{"compound": "m-HfO₂", "system": "Hf-site Cu (CuHf), total magnetic moment 2 μB for q = -1 and 1 μB for q = -2, metastable configuration at q = -1", "method": "r2SCAN meta-GGA", "remark": "one vibration describes it poorly; from an extrapolated curve; such values missed their lab check", "Huang Rhys factor (charge -1, from the geometry of charge -2)": 45}
{"compound": "low quartz (SiO₂)", "system": "interstitial Ag atom (Agᵢ), N↑ − N↓ equivalent to 0 μB at q = +1 and 1 μB at q = 0", "method": "HSE06 hybrid DFT", "remark": "one charge is never the lowest (negative U); one vibration describes it poorly; such values missed their lab check", "Huang Rhys factor (charge +1, from the geometry of charge 0)": 150, "effective phonon energy (charge +1, along the +1/0 configuration coordinate) [meV]": 13, "effective phonon energy (charge 0, along the +1/0 configuration coordinate) [meV]": 12, "emission width at 0 K (hole capture at charge 0) [eV]": 0.57}
{"compound": "indium gallium zinc oxide (InGaZnO₄)", "space_group": "No. 10", "system": "O-site Se (SeO), cation-ordered structure, O site coordinated by 2 Ga + 2 Zn (mean distance 2.03 Å), total magnetic moment 0 μB for q = +2 and 1 μB for q = +1", "method": "HSE06 hybrid DFT", "remark": "one charge is never the lowest (negative U); one vibration describes it poorly; from an extrapolated curve; such values missed their lab check", "Huang Rhys factor (charge +1, from the geometry of charge +2)": 120}
{"compound": "β-Si3N4", "space_group": "P63/m", "system": "Bi on Si's site, net spin 1 μB at charge -2 and 0 μB at charge -3", "method": "HSE06 hybrid DFT", "remark": "it has rearranged away from the named sites; one vibration describes it poorly; such values missed their lab check", "Huang Rhys factor (charge -2, from the geometry of charge -3)": 32, "effective phonon energy (charge -2, along the -2/-3 configuration coordinate) [meV]": 39, "Huang Rhys factor (charge -3, from the geometry of charge -2)": 20, "effective phonon energy (charge -3, along the -2/-3 configuration coordinate) [meV]": 42, "emission width at 0 K (hole capture at charge -3) [eV]": 0.47}